Calculated properties

1. Mo3Si (Pm-3n), Cd migration by the interstitial mechanism: r2SCAN meta-GGA cadmium Bader net charge in the minimum-energy state -0.33 e, m_Cd, lowest-energy state 0 Bohr magnetons, ground-state relaxation volume 27.2 Å3, shortest Cd-Si distance in the lowest-energy state 2.52 Å, shortest Cd-Mo distance in the lowest-energy state 2.76 Å
2. reaction ScCp2Cl* → Sc(cyclo[CCHCHCHCH])CpCl* + H* on Al/Sc-terminated Al3Sc(111) precovered with 5.4 C2H5 per nm², supercell area of 2.03 nm²: harmonic transition-state theory on rev-vdW-DF2 (remark: this method missed its lab check on clean surfaces' barriers; the barrier may be too high, as the path starts above the reactants' lowest state; may be too fast, as any rise to the separated fragments isn't counted) log10(k_1/s⁻¹), forward step, T = 200 °C -7.8, log10(k_1/s⁻¹), forward step, T = 300 °C -4.3, log10(k_1/s⁻¹), forward step, T = 400 °C -1.7, log10(reaction probability per collision from the gas) at 300 °C, site blocking by the layer ignored -16.4